r2SCAN+rVV10 predicts that SiMe3(OH) adsorbed on α-cristobalite SiO2(101) with 2.4 OSiMe3 and 2.4 OH per nm² (molecular adsorbate, areal density 0.61 nm⁻²) (remark: distant slab atoms move, so it may depend on the cell's size; one of several forms of this termination) has a distortion energy of the surface on adsorption of 0.26 eV, an E(adsorbate in adsorbed geometry) − E(relaxed free adsorbate) of 0.05 eV, an interaction energy of the deformed adsorbate and surface of -1.02 eV and a non-local van der Waals contribution to the adsorption energy of -0.49 eV. r2SCAN+rVV10 gives (Be, Ti)-codoped w-AlN with Be on 25% and Ti on 25% of cation sites (0 GPa, Al24Be12Ti12N48 quasirandom supercell, single configuration) (remark: linear only in small strains) a longitudinal sound velocity v33^D of 8.35 km s⁻¹.